Simulation summary

When Li4NbCu3O8 (C2/m) is calculated with GGA-PBEsol, the volume is 9.4 Å³ per atom. We ran GGA-PBE on Ge2STe (Cm) and found that its volume is 25.1 Å³ per atom.